Q: What does rev-vdW-DF2//r²SCAN+rVV10 give for pyrrole adsorbed on hydroxylated monoclinic HfO2(-111), with 2.3 terminal OH and 2.3 bridging OH per nm² (coverage 0.76 × 10¹⁴ cm⁻², molecular state) (remark: not checked against measurements)?
A: The E_ads (negative for stable adsorption) is -0.90 eV.

Task: estimate the rev-vdW-DF2//r²SCAN+rVV10 result for WCl6 adsorbed on hydroxylated α-cristobalite SiO2(101) with 4.9 single Si–OH groups per nm² (coverage 0.61 × 10¹⁴ cm⁻², molecular state) (remark: the same calculation in r2SCAN+rVV10 missed its lab check).
Answer: E_ads (negative for stable adsorption) -0.43 eV

Q: What does rev-vdW-DF2 give for HF on the (110) surface of molybdenum precovered with 10.7 fluorine atoms per nm² (A = 1.12 nm²) (remark: this method missed its lab check on clean surfaces; an adsorbed state may be short-lived; the layer has a lower arrangement that the search missed)?
A: The adsorption energy (negative values indicate binding) is -0.50 eV and the change in adsorption energy relative to the clean surface (positive = weaker binding) is -0.18 eV.

Task: estimate the RPBE-D3//r²SCAN+rVV10 result for NH on fluorinated α-Al2O3(0001) with 15.3 bridging F/nm² (coverage 0.73 × 10¹⁴ cm⁻², molecular state) (remark: not checked against measurements; at best metastable, as a reacted form is lower in r2SCAN+rVV10).
Answer: E_ads (negative for stable adsorption) -0.11 eV

Task: estimate the rev-vdW-DF2 result for W(CO)6 adsorbed on bare cubic TaN(100), distorted (coverage 0.65 per nm², intact) (remark: the same calculation in r2SCAN+rVV10 missed its lab check; the thin slab distorts; the surface is metastable, as it has a lower form).
Answer: E_ads (negative for stable adsorption) -2.88 eV

Q: What does HSE06-D3//r²SCAN+rVV10 give for SiMe3(NMe2) adsorbed on Si0.5Ge0.5(100), with OH on each dimer's Si and H on its Ge, on alternate sides of the row (coverage 0.82 × 10¹⁴ cm⁻², molecular state) (remark: not checked against measurements; one random arrangement of the alloy)?
A: The E_ads (negative for stable adsorption) is -0.90 eV.

Task: estimate the r²SCAN+rVV10 in VASP result for CO on the clean rutile TiO2(110) surface (coverage 0.87 × 10¹⁴ cm⁻², molecular state) (remark: depends on the slab's thickness).
Answer: E_ads (negative for stable adsorption) -0.57 eV

Q: What does ωB97M-V//r²SCAN+rVV10 give for pyrrole adsorbed on bare Cu2O(111) (coverage 0.81 × 10¹⁴ cm⁻², molecular state) (remark: the surface is metastable, as it has a lower form)?
A: The E_ads (negative for stable adsorption) is -1.76 eV.

Q: What does r²SCAN+rVV10 give for HNMe2 adsorbed on 4H-SiC(0001), with one OH on each top Si atom (coverage 1.02 per nm², intact) (remark: not checked against measurements; an idealized termination)?
A: The E_ads (negative for stable adsorption) is -0.65 eV.

Task: estimate the HSE06-D3//r²SCAN+rVV10 result for tBuOH adsorbed on a free monolayer of MoS2 (coverage 0.72 × 10¹⁴ cm⁻², molecular state) (remark: not checked against measurements).
Answer: E_ads (negative for stable adsorption) -0.43 eV

Task: estimate the optB88-vdW//rev-vdW-DF2 result for TiBr4 adsorbate on Al3Ti(110), Al-terminated (remark: the same calculation in rev-vdW-DF2 missed its lab check; the program warned about an electronic state).
Answer: adsorption energy (negative values indicate binding) -2.31 eV and ΔEf (vs. Ti(s), HBr(g), H2(g)) -7.47 eV

Task: estimate the RPBE//rev-vdW-DF2 result for SiO adsorbed on the Ru (10-11) facet (remark: the same calculation in rev-vdW-DF2 missed its lab check).
Answer: adsorption energy (negative values indicate binding) -2.77 eV and E_form (ref. H2O(g), SiH4(g), H2(g)) -1.41 eV

Task: estimate the optB88-vdW//rev-vdW-DF2 result for AlH2(Me-amd) adsorbed on Al-terminated RuAl(100) (Me-amd: N,N'-dimethylacetamidinate) (remark: the same calculation in rev-vdW-DF2 missed its lab check).
Answer: adsorption energy (negative values indicate binding) -2.49 eV and ΔE_form (ref. Al(s), CH4(g), NH3(g), H2(g)) 1.35 eV

Task: estimate the HSE06-D3//r²SCAN+rVV10 result for Ru(EtCp)2 adsorbed on bare InP(110) (coverage 0.68 per nm², intact) (remark: the same calculation in r2SCAN+rVV10 missed its lab check).
Answer: E_ads (negative for stable adsorption) -1.19 eV

Q: What does optB88-vdW//rev-vdW-DF2 give for SiH4/C54-TiSi2(111) (Si termination, Cl precoverage 7.3 nm⁻²) (A = 1.36 nm²) (remark: the same calculation in rev-vdW-DF2 missed its lab check on clean surfaces; the surface itself rearranges; the layer rearranges into a lower form than its reference; may include a further rebuilding of the surface)?
A: The adsorption energy (negative values indicate binding) is -0.36 eV.

Task: estimate the RPBE-D3//r²SCAN+rVV10 result for AlMe2Cl adsorbed on bare Si(111), with adatoms and rest atoms (2×2) (coverage 0.65 per nm², intact) (remark: the same calculation in r2SCAN+rVV10 missed its lab check; partly dissociated, with a bond stretched by over 18%; counts from the monomer, though the vapour can be largely dimers; at best metastable, as a reacted form is lower in r2SCAN+rVV10).
Answer: E_ads (negative for stable adsorption) -1.31 eV